DFT results

rhombohedral Pb2NiPtO6 in R3, Fe(Pb) defect (site 2 of 2), 1 in 6 by HSE06 hybrid DFT (remark: not the ground state) → DOS within ~0.4 eV of EF 0.044 states/eV per atom, electron spin polarization in an energy window around EF -21.05 %, total magnetization of the cell 10 Bohr magnetons, max. atomic spin moment ms 4.152 Bohr magnetons
orthorhombic NbTiO4 in Pmma, neutral Va(O) defect (next to 3 Ti), 24-atom cell by optB88-vdW → DOS within ~0.4 eV of EF 0.511 states/eV per atom, electron spin polarization in an energy window around EF 20.44 %, total magnetization of the cell 2.55 Bohr magnetons, max. atomic spin moment ms 0.364 Bohr magnetons
RhPtAg in P4/nmm by r2SCAN+rVV10 → DOS within ~0.4 eV of EF 0.899 states/eV per atom
hexagonal Zr2Hf in P-62m by HISS → DOS within ~0.4 eV of EF 0.585 states/eV per atom
Y4SnTe4 in C2/m by DFT-LDA → DOS within ~0.4 eV of EF 0.168 states/eV per atom
rhombohedral Sb8Te3 in R-3m by DFT-LDA → DOS within ~0.4 eV of EF 0.180 states/eV per atom
LaIrAl6 in P4/mmm by AM05 → DOS within ~0.4 eV of EF 0.332 states/eV per atom
monoclinic Ga6NiFe17 in C2 by HSE06 hybrid DFT → DOS within ~0.4 eV of EF 0.373 states/eV per atom, electron spin polarization in an energy window around EF -39.63 %, max. atomic spin moment ms 3.020 Bohr magnetons
triclinic MoNbHf4C5N in P1 by HSE06 hybrid DFT → DOS within ~0.4 eV of EF 0.306 states/eV per atom, energy of mixing ΔE_mix (reference states: Hf4NbMoN6 and Hf4NbMoC6, both in space group Amm2) -5.604 meV/atom
trigonal Sn3InCuAu in P3m1, neutral Va(Au) defect (next to 1 Au, 1 In and 6 Sn), 36-atom cell by HSE06 hybrid DFT → DOS within ~0.4 eV of EF 0.358 states/eV per atom
hexagonal Sr2Ba3Sb3 in P63/mcm, Y(Sr) defect, 1 in 12 by HSE06 hybrid DFT → DOS within ~0.4 eV of EF 0.379 states/eV per atom
tetragonal CuIr3Hf4 in I4/mmm, Ni(Ir) defect (8-fold site), 1 in 12 by SOGGA → DOS within ~0.4 eV of EF 0.647 states/eV per atom
WP2 in C2/m by r2SCAN meta-GGA → DOS within ~0.4 eV of EF 0.299 states/eV per atom
monoclinic Ga3NaK2Te6 in C2/m by DFT (PBEsol) → DOS within ~0.4 eV of EF 0.338 states/eV per atom
A15 AuTa3, Nb(Au) defect, 12.5% Nb by DFT (PBEsol) → DOS within ~0.4 eV of EF 1.010 states/eV per atom
Mg3ZnAl3 in P63/m, Sn substituting for Al, 1 in 12 by r2SCAN+SOC → DOS within ~0.4 eV of EF 0.369 states/eV per atom
A15 InNb3 by DFT-LDA → DOS within ~0.4 eV of EF 1.319 states/eV per atom
cubic Cu7LaO12 in Im-3 by r2SCAN+rVV10+SOC → DOS within ~0.4 eV of EF 0.381 states/eV per atom
Ti3Cu3S8 in R-3m, neutral Cu vacancy (4-fold site), 28-atom cell by TASK → DOS within ~0.4 eV of EF 0.345 states/eV per atom
triclinic Sn2La6Te3S in P-1, Hf(La) defect (next to 2 S, 1 Sn and 3 Te), 1 in 18 by DFT (PBEsol) → DOS within ~0.4 eV of EF 0.452 states/eV per atom
monoclinic AgNi8Y3 in Cm by BEEF-vdW → DOS within ~0.4 eV of EF 0.845 states/eV per atom
tetragonal Nb2Zr2CN in P4mm, neutral C(N) defect, 24-atom cell by DFT (PBEsol) → DOS within ~0.4 eV of EF 0.729 states/eV per atom
Ta2PtS2Se4, P(Se) defect (3-fold site) in a sheet, 12.5% P by r2SCAN meta-GGA → DOS within ~0.4 eV of EF 0.201 states/eV per atom
rhombohedral MoVTi6C4 in R3m, neutral Va(C) defect (next to 6 Ti), 24-atom cell by DFT (PBEsol) → DOS within ~0.4 eV of EF 0.857 states/eV per atom
tetragonal Cu2AgSbTe4 in I-42m by HISS → DOS within ~0.4 eV of EF 0.054 states/eV per atom
tetragonal Mo2TaTi in P4/mmm, Sc(Ta) defect, 1 in 8 by r2SCAN+SOC → DOS within ~0.4 eV of EF 1.236 states/eV per atom
tetragonal Sn3ZnRh4Sr2 in P-4m2, neutral Va(Sn) defect (4-fold site), 30-atom cell by WC → DOS within ~0.4 eV of EF 0.465 states/eV per atom
hexagonal Ga3Zr10Sb3 in P-62m by HISS → DOS within ~0.4 eV of EF 0.412 states/eV per atom
tetragonal Rh2PtS4 in I41/amd, As(S) defect, 1 in 16 by DFT-LDA → DOS within ~0.4 eV of EF 0.520 states/eV per atom
tetragonal Hf4CN in I-4m2 by OFR2 → DOS within ~0.4 eV of EF 0.430 states/eV per atom
tetragonal In9Sc2Ca in P4/mmm by r2SCAN meta-GGA → DOS within ~0.4 eV of EF 0.446 states/eV per atom
trigonal Co2HfP2 in P-3m1, neutral Va(Hf) defect, 30-atom cell by r2SCAN+rVV10 → DOS within ~0.4 eV of EF 0.649 states/eV per atom